We ran MACE-MPA-0 (machine-learned potential) on O8 Rh1 Sb1 Sr4 (C2/m, No. 12) and found that its shear modulus (Hill average) is 57.44 GPa and its Young's modulus (Hill average) is 145.8 GPa.
When O3 W1 (Pm-3m, No. 221) is calculated with GGA-PBEsol, the shear modulus (Hill average) is 131.4 GPa, the Young's modulus (Hill average) is 335.5 GPa, the energy relative to the P6/mmm structure is 0.62 meV/atom, the Poisson's ratio (Hill average) is 0.277 and the longitudinal speed of sound in a polycrystal is 7.810 km/s.
We ran MACE-MPA-0 (machine-learned potential) on Ga2 Mg1 P2 (R-3m, No. 166) and found that its shear modulus (Hill average) is 35.16 GPa, its Young's modulus (Hill average) is 90.60 GPa, its elastic constant C11 is 127.4 GPa, its elastic constant C12 is 45.52 GPa, its elastic constant C13 is 40.43 GPa and its elastic constant C33 is 134.5 GPa.
When BaCu3Ru4O12 (Im-3) is calculated with SevenNet-l3i5 (machine-learned potential), the shear modulus (Hill average) is 68.31 GPa, the Young's modulus (Hill average) is 184.5 GPa, the elastic constant C11 is 320.7 GPa, the elastic constant C12 is 147.9 GPa, the elastic constant C44 is 58.33 GPa and the Poisson's ratio (Hill average) is 0.350.